With DFT (r2SCAN), we obtain for Sc3AsSe2I2 (Immm, orthorhombic) an electron effective mass of 0.60 m₀.
Calculations on LiZn4P3 (Cm, monoclinic) with DFT (r2SCAN) yield a magnetic moment of 0.00 μB/atom.
Calculations on cubic thoria with r²SCAN, averaged at 300 K yield a mean hole effective mass mh* of 1.30 m₀.
With r²SCAN, of the electrons alone, at long wavelengths, we obtain for ThTiO4 (P21/c, monoclinic) an index of refraction of 2.300 and a double refraction of 0.084.
Calculations on BaMg5 (P6/mmm, hexagonal) with r²SCAN, from the optical spectrum yield a Drude plasma frequency of 4.38 eV.
Calculations on KI5O12 (C2, monoclinic) with DFT (r2SCAN) yield a volume per atom of 17.2 Å³ per atom.
With DFT (r2SCAN), we obtain for MnInAsSe (R3m) a magnetic moment of 0.00 μB/atom.
With DFT (r2SCAN), we obtain for rhombohedral chromium sesquisulfide an electron DOS mass of 1.16 m₀, a minimum directional electron effective mass of 0.62 m₀, a largest principal value of the conduction-band effective mass tensor of 1.58 m₀, an interband spacing to the next-higher band at the electron band edge of 0.00 eV, a valence-band DOS effective mass of 1.55 m₀ and a lowest hole effective mass in any crystal direction of 1.11 m₀.
Calculations on aluminium tantalate (C2/m, monoclinic) with DFT (r2SCAN) yield a computed band gap Eg of 4.67 eV.
Calculations on calcium diantimonide (P21/m, monoclinic) with r²SCAN+rVV10 yield an E_form of -0.73 eV per atom.
Calculations on niobium dioxyfluoride (Cc, monoclinic) with r²SCAN, of the electrons alone yield a double refraction of 0.403 and an index of refraction of 2.142.
Calculations on Th2O2Te (I4/mmm, tetragonal) with r²SCAN+rVV10 yield a density ρ of 10.08 g/cm^3, a decomposition energy (negative if stable) of 126 meV atom⁻¹, an atomization energy per atom of 7.12 eV per atom and a DOS at the Fermi level of 0.59 per eV per atom.
Calculations on Ni7Ga5 (Immm, orthorhombic) with DFT (r2SCAN) (remark: the magnetic order is undecided) yield a magnetic moment of 0.05 μB/atom.
Calculations on FeSi4P4 (P1, triclinic) with DFT (r2SCAN) yield a high-frequency dielectric constant of 14.66, a wavenumber of the softest optical phonon of 211 cm⁻¹, an ω_max(Γ) with LO–TO splitting of 531 cm⁻¹, a largest principal refractive index of 3.93 and a mean Born effective charge Z* of iron of -5.56 e.
Calculations on cesium hexafluorobismuthate (R-3, rhombohedral) with hybrid DFT (HSE06) yield a computed smallest direct gap of 5.56 eV.
Calculations on aragonite-type lanthanum borate with r²SCAN+rVV10 yield an ε(0) of 13.4. In experiments on it, the static permittivity is 11.8 (ceramic, at about 15 GHz, sintered at 1300 C).